DFT results

At the LAK on r2SCAN geometries level, an O atom (bonded to 4 In; 3.02 Å from the defect) at an O vacancy holding two H (charge +2; as one H on metal and a hydroxyl; the missing O was bonded to 2 In, 1 Ga and 1 Zn; nearest metals Ga at 1.7 Å, Zn at 2.0 Å, In at 2.6 Å, In at 2.9 Å and Ga at 3.1 Å) in reduced-density amorphous InGaZnO4 (ρ = 5.53 g cm⁻³) (remark: such values missed their lab check; a learned potential made the glass) shows a quadrupole coupling C_Q of ¹⁷O of 2.75 MHz.